Simulation summary

At the HSE06 level, vanadium at the W position in tetragonal W₂Ta (#139) (substitution level 1/18) shows a DOS within ~0.4 eV of EF of 0.449 states/eV per atom.
In experiments on Pb0.8Sn0.2Te (alloy, Fm-3m), the band gap is 0.21 eV (300 K, p-type, electrolyte contact, near-surface region, capacitance-voltage extrapolation). According to r²SCAN, the orthorhombic SnPb₄Te₅ (100) surface (#71) (film 6.8 angstroms in thickness) (remark: doubtful: the gap is so narrow that the bands may be crossed or inverted) has a theoretical Eg of 0.10 eV.
At the r²SCAN level, the (11-20) surface of CaAu2Al (R-3m) (8.9 Å film) shows a surface energy γ of 1.03 J m-2.
According to GGA-PBEsol, rhombohedral IrKSe₂ (#166) has a volume of 22.4 Å³/atom.
According to HSE06, Ta7PbW8 (Amm2) (middle pair) has a DOS within ~0.4 eV of EF of 0.562 states/eV per atom.
At the rMS-RPBEl level, monoclinic TiZr₂HfS₂O₆ (#5) (remark: doubtful) shows a conduction-band effective mass of 5.54 mₑ.
At the r²SCAN level, the orthorhombic Ni₅Si (010) surface (#65) (film 5.1 angstroms in thickness) shows a net spin moment of 0.27 Bohr magnetons per atom.
At the HISS level, Sn at the Cu position (Sn_Cu) (site 2 of 2) in famatinite Cu₃SbS₄ (#121) (substitution level 1/12) shows a DOS within ~0.4 eV of EF of 0.232 states/eV per atom.